Computed values

Pt2MnGa (P4/mmm, tetragonal) by DFT-r2SCAN => reflectance at 450 nm 47 %, reflectance at 550 nm 45 %, reflectance at 633 nm 50 %, reflectance at 650 nm 53 %